NbSeI2, freestanding sheet | LDA | directional harmonic mean hole mass ⟨1/mh*⟩⁻¹: 1.258 mₑ
Sn4S2SeTe, freestanding sheet | PBEsol | directional harmonic mean hole mass ⟨1/mh*⟩⁻¹: 0.151 mₑ
MgZn7O8 (Cm, no. 8), +3% uniaxial strain along [100] | PBE+D3(BJ) | directional harmonic mean hole mass ⟨1/mh*⟩⁻¹: 0.585 mₑ | strain energy Es: 4.078 meV atom⁻¹ | uniaxial tensile stress (negative in compression): 3.813 GPa
TiSiO4 (C2, no. 5), +2% biaxial strain in the (010) plane | WC (remark: doubtful) | directional harmonic mean hole mass ⟨1/mh*⟩⁻¹: 1.931 mₑ
Ga7P4As2Sb (Cm, no. 8) | PBE (remark: doubtful) | directional harmonic mean hole mass ⟨1/mh*⟩⁻¹: 0.165 mₑ
Ga3AlAs4 (Pmm2, no. 25), -2% biaxial strain in the (100) plane | MS2 | directional harmonic mean hole mass ⟨1/mh*⟩⁻¹: 0.179 mₑ
Sr2HfTiO6 (P4/mmm, no. 123) | mBJ (remark: doubtful) | directional harmonic mean hole mass ⟨1/mh*⟩⁻¹: 1.596 mₑ
AgAlTe2 (I-42d), +1.6% biaxial strain in the (001) plane | PBE | directional harmonic mean hole mass ⟨1/mh*⟩⁻¹: 0.246 mₑ | strain energy Es: 2.208 meV atom⁻¹ | average in-plane stress (tensile positive): 0.696 GPa
Sc3In2AlN6 (C2/m), -2.4% biaxial strain in the (001) plane | PBEsol (remark: doubtful) | directional harmonic mean hole mass ⟨1/mh*⟩⁻¹: 0.735 mₑ
In2GeSiO7 (Cm, no. 8) | PBE (remark: doubtful) | directional harmonic mean hole mass ⟨1/mh*⟩⁻¹: 1.731 mₑ
SnGeSi2O8 (Pm, no. 6), at 2.5 GPa | revPBE+D3(BJ) | directional harmonic mean hole mass ⟨1/mh*⟩⁻¹: 1.452 mₑ
LaOI (P4/nmm, no. 129) | r2SCAN | directional harmonic mean hole mass ⟨1/mh*⟩⁻¹: 0.716 mₑ